First-principles data

Task: estimate the r2SCAN meta-GGA result for migration of the sodium interstitial in MoP in No. 187.
Answer: QTAIM charge of Na in the ground-state configuration 0.68 e, magnetic moment of Na in the lowest-energy state 0 μB, relaxation volume in the lowest-energy state 16.7 Å³, shortest Na–P interatomic distance in the most stable configuration 2.18 angstrom and shortest Na–Mo interatomic distance in the most stable configuration 2.54 angstrom